r2SCAN meta-GGA run on W in hcp Ru at the symmetric tilt grain boundary with boundary plane (11-22) and rotation axis [1-100], replacing the least crowded ruthenium atom, one solute atom for every 0.95 nm² (remark: this method missed its lab check) finished: segregation energy ΔE_seg from a bulk Ru substitutional site (negative if bound) = -0.16 eV